Calculated properties

| Crystal | Symmetry | Case | Method | Remark | Result |
|---|---|---|---|---|---|
| reaction MoF6* + SiI3* → MoF5* + SiFI3* on Si-terminated hexagonal MoSi2(10-11) | - | - | harmonic transition-state theory on RPBE//rev-vdW-DF2 | the surface itself rearranges; an adsorbate has partly split; a much lower path may exist; only an estimate, as no saddle converged; further bonds break past the saddle | log₁₀(k_1/s⁻¹), forward step, per site with θ = 1 for each adsorbed reactant, T = 200 °C -3.7; log₁₀(k_1/s⁻¹), forward step, per site with θ = 1 for each adsorbed reactant, T = 300 °C -1.0; log₁₀(k_1/s⁻¹), forward step, per site with θ = 1 for each adsorbed reactant, T = 400 °C 0.9 |
| HfO2 | Pca21 | C on O's site next to a vacancy of O, charge +3, spin 1/2, on the O site with 3 Hf at a mean 2.10 Å and the O site with 4 Hf at a mean 2.18 Å, about C1 symmetry, nucleus: Hf with 7 O at 2.03 to 2.26 Å, 4.72 Å from the atom with the most spin | DD-PBE0 on HSE06 geometries | the electron may be partly the host's own | ∫(ρ↑ − ρ↓) dV over the atom's Voronoi cell 0.005 electrons |
| amorphous multicomponent oxide with In, Ga and Zn cations in a mole ratio of 2:1:2 | - | Ga atom (bonded to 5 O; 3.83 Å from the defect) at an O vacancy holding one H (charge -1; as H on metal; the missing O was bonded to 2 In and 2 Zn; nearest metals In at 2.0 Å, Zn at 2.0 Å, In at 2.1 Å, Zn at 2.3 Å and Ga at 3.4 Å) | HSE06 on r²SCAN geometries | such values missed their lab check; a learned potential made the glass; it may ionize in a larger cell; metals trap two of the electrons, and in HSE06 such forms are almost never as stable as charge +1; the sign means little, as η is near 1 | ⁷¹Ga NMR quadrupolar coupling parameter C_Q -16.4 MHz |
| As dangling bond (backed by one As, one Ga and one In) with added Br near the interface of Al2O3 on As-terminated In0.5Ga0.5As(001) | - | 0.9 Å into the In0.5Ga0.5As from interface 1, the upper As-terminated (001) face of In0.5Ga0.5As against Al2O3 | HSE06 | one site in one model; the site was built around H, so may be tight; a lower structure may be missing; the passivant also bonds to other atoms; not checked against measurements | passivation reaction energy E_r (products minus reactants) using Br2 molecules as the reference, with the Fermi level halfway between the In0.5Ga0.5As band edges -0.77 eV; passivation energy ΔE_pass with HBr as precursor and 1/2 H2 as by-product (negative = exothermic), E_F at midgap of In0.5Ga0.5As -0.23 eV |
| Mo_Al substitution at the Σ3 (111)[1-10] STGB in CsCl-type RuAl | - | 6.49 solute atoms per nm² | r²SCAN + Landauer transport | this method missed its lab check on pure metals' clean boundaries; the solute hardly binds there; the solute's site lies off the boundary plane; may not be converged | RA_doped − RA_clean 1.12 fΩ m²; areal resistance 2.62 fΩ m²; mean electron reflectivity 78.4 %; Landauer G/A 0.2993 ×10¹⁵ S/m² |
| amorphous In-Ga oxide (In:Ga = 3:1) | - | In atom (bonded to 6 O at 2.07 to 2.41 Å), defect-free, quenched sample 8 | r2SCAN | such values missed their lab check, which had only other elements; a learned potential made the glass; the sign means little, as η is near 1 | ¹¹⁵In quadrupolar coupling constant C_Q 144 MHz; η_Q 0.98 |
| amorphous multicomponent oxide with In, Ga and Zn cations in a mole ratio of 2:1:3 | - | O atom (bonded to 2 In and 1 Zn at 1.94 to 2.17 Å), defect-free, quenched sample 4 | r2SCAN | such values missed their lab check; a learned potential made the glass | nuclear quadrupole coupling constant C_Q of ¹⁷O 3.25 MHz; η_Q 0.77 |
| gas-phase formation of Al(CH3)(OH)2 and CH4 from Al(CH3)2(OH) and H2O by protonolysis | - | - | transition-state theory with Eckart tunneling on CCSD(T)//ωB97X-D3(BJ) | the same calculation in ωB97M-V missed its lab check on rates; overstated, as the saddle lies below the reactants | log10 k at 100 °C (high-pressure limit, k in cm³ molecule⁻¹ s⁻¹) -13.9; log10 k at 200 °C (high-pressure limit, k in cm³ molecule⁻¹ s⁻¹) -13.8; log10 k at 300 °C (high-pressure limit, k in cm³ molecule⁻¹ s⁻¹) -13.7; log10 k at 400 °C (high-pressure limit, k in cm³ molecule⁻¹ s⁻¹) -13.6 |
| adsorbate-free Pd(111) | - | C atom (bonded to H and 2 C, and to Pd of the surface) of intact adsorbed hexafluoroacetylacetone (enol), coverage 0.95 per nm² | r²SCAN ΔSCF on r²SCAN+rVV10 geometries | its lab check passed, but had no case like this | C 1s BE (vs. E_F, one-point calibration to experiment) 284.28 eV |
| α-cristobalite SiO2(101) with 2.4 trimethylsilyl-capped oxygen atoms and 2.4 OH groups per nm² | - | band of the antisymmetric deformation of CH3 bonded to Si (4 modes per cell) at the reacting site before the step O-H* + SiMe3(NMe2) → O-SiMe3* + HNMe2, 1.6 nm² cell | PBEsol | not checked against measurements; one of several forms of this termination; rough, from few k-points | IR intensity per cell summed over both in-plane directions 9.3 km/mol |
| 3C-GaP | - | missing gallium atom paired with sulfur incorporated on the phosphorus sublattice (V_Ga–S_P), charge 0, spin 1, about C3v symmetry, nucleus: Ga with 4 P at 2.34 to 2.37 Å, 2.34 Å from the atom with the most spin, mean of 3 alike | DD-PBE0 on HSE06 geometries | - | ∫(ρ↑ − ρ↓) dV over the atom's Voronoi cell 0.006 electrons |
| gaseous SnHI2 | - | name: hydridodiiodotin | binary-encounter-Bethe (BEB) theory on Hartree-Fock orbitals with an ωB97M-V threshold | this method missed its lab check | maximum total EI cross section 15.0 Å² |
| aqueous cleavage of the Si-H bond of SiH2(CH3)-H (a cluster model of hydrogen-rich SiC or SiCO) by F⁻ | - | 3 further explicit waters, etchant at 1 mol/L, associative path | DLPNO-CCSD(T)/CBS//B3LYP-D4 plus ωB97M-V/SMD solvation | this method missed its lab check | relative Gibbs energy of the pre-reactive complex (25 °C, separated reactants as zero) 32.1 kJ/mol; free energy of the Si–F bond-forming transition state TS1 relative to the isolated reactants at 25 °C 80.7 kJ/mol; Gibbs free energy change for forming the intermediate adduct from the separated reactants at 25 °C 71.5 kJ/mol; G(TS2) − G(separated reactants) for the Si–H bond-breaking and H-transfer step at 25 °C 116.3 kJ/mol; relative Gibbs energy of the post-reaction complex (25 °C, separated reactants as zero) -13.6 kJ/mol |
| reaction Al(N(CH3)2)2(Cp)* → Al(N(CH3)2)2* + (Cp)* on Al/Cu-terminated η2-CuAl(001) (axes b < c < a) | - | - | harmonic transition-state theory on r²SCAN+rVV10//rev-vdW-DF2 | the same calculation in rev-vdW-DF2 missed its lab check on barriers; the barrier may be too low, as DFT didn't follow the whole path | log10 of the reverse rate constant in s⁻¹ at 300 °C, per site at unit coverages 3.0; log10 of the reactive sticking probability at 300 °C 0.0 |
| the reaction NbBr5* → NbBr4* + Br* on Si-terminated NbSi2(10-12) precovered with 6.5 CH3 per nm² | - | 1.53 nm² cell | harmonic transition-state theory on optB88-vdW//rev-vdW-DF2 | the same calculation in rev-vdW-DF2 missed its lab check on clean surfaces' barriers; the surface itself rearranges; includes a transfer of charge that depends on the cell, and is probably overstated; it may split as it lands; the barrier may be far too high, as the path may not begin at the reactant's lowest pose; the layer rearranges into a higher form than its reference, and a lower one may exist; may include a further rebuilding of the surface; only an estimate, as no saddle converged; may be too fast, as any rise to the separated fragments isn't counted | log₁₀ of the forward rate constant k_f (s⁻¹) at 200 °C -2.4; log₁₀ of the forward rate constant k_f (s⁻¹) at 300 °C -0.2; log₁₀ of the forward rate constant k_f (s⁻¹) at 400 °C 1.3 |
| chromium segregated at the Ru(0001)∥Ta-terminated WC-type TaN(0001) coincidence interface | - | one solute atom per 1.01 nm², matched at 16:13 surface cells, rotated by 13.9°, TaN strained by 2.2% and 2.2% | r2SCAN | not checked against measurements; an idealized interface, with no sites tried inside the TaN; the host has moments that may be an artifact; the conductor would break within itself first | E_seg,FS (solute, bulk Ru substitutional site to TaN fracture surface, negative if bound) -0.06 eV |
| V_O with added H near the a-HfO2/a-SiO2 interface (model 2) | - | 0.3 Å into the amorphous HfO2 from interface 1 | r2SCAN | one site in one model; not checked against measurements | binding energy (positive if bound) relative to interstitial H 3.9 Å into the amorphous SiO2, Fermi level at the CBM of amorphous HfO2 0.19 eV |
| antipolar o-Hf0.5Zr0.5O2 (Pbca) with 9.38% of cation sites occupied by Ga and 9.38% by P | - | stress-free, one quasi-random Hf13Zr13Ga3P3O64 cell | r²SCAN+rVV10 | - | mean Bader charge on Ga atoms 2.00 e; mean Bader charge on Hf atoms 2.73 e; mean Bader charge on Zr atoms 2.68 e; mean Bader charge on P atoms 3.82 e; mean Bader charge on O atoms -1.37 e |
| excess hydrogen atom in a-Ti42C17N41 | - | in one cell, at the most stable site, with nearby atoms C 1.10, N 2.11, N 2.48 Å away | r2SCAN | a learned potential made the glass | Bader atomic charge q(H) 0.01 e; estimated hydrogen partial volume v_H -0.4 Å³; maximum host-atom displacement (C atom) 0.26 Å |
| the aqueous cleavage of the Zr-O bond of Zr(OH)3-OZr(OH)3 (a cluster model of ZrO2) by H3PO4 | - | no further explicit waters, etchant at 1 mol/L, a path on which the metal first binds the new group | r²SCAN-D4/SMD//B3LYP-D4 | this method missed its lab check; includes the metal's uptake of water; the metal may hold too few waters; forms with a further bridge, which can be much lower, were left out | free energy of the fourth intermediate referenced to the isolated reactants, bond still whole with a new group other than water on the metal, T = 25 °C -74.3 kJ/mol; relative Gibbs energy of transition state 5 (Zr–O scission, 25 °C, separated reactants = 0) -38.7 kJ/mol; relative Gibbs energy of the post-reaction complex (25 °C, separated reactants as zero) -44.5 kJ/mol |
| glassy GeS2 | - | reaction S-S + H2O → S-OH + H-S of one molecule with one S-S bond, mean over 3 typical bonds | rev-vdW-DF2 on r²SCAN+rVV10 geometries | the same calculation in r2SCAN+rVV10 missed its lab check on reaction energies; a learned potential made the glass; many such bonds gave no path | reaction energy relative to the gas-phase molecule and the pristine glass (negative = exothermic) 0.67 eV |
| gas-phase protonolysis Al(CH3CH(CH3)O)(CH3)2 + CH3OH → Al(CH3CH(CH3)O)(CH3O)(CH3) + CH4 | - | - | PBE0-D3(BJ)//ωB97X-D3(BJ) | - | ΔH of reaction at 298 K -131.8 kJ/mol |
| cubic NbC | Fm-3m | in shear on (110) along [1-10], other stresses relaxed | r2SCAN | past the first instability in r2SCAN | minimum eigenvalue of the acoustic tensor at 10.5% shear strain 131.9 GPa; minimum eigenvalue of the acoustic tensor at 17.5% shear strain 53.4 GPa |
| BeO, layered hexagonal, buckling suppressed by constraint, Mg dopant on 50% of cation sites | - | stress-free, one quasi-random Be24Mg24O48 cell | PBEsol | not checked against measurements | relative energy (wurtzite phase = 0) 149.1 meV per formula unit |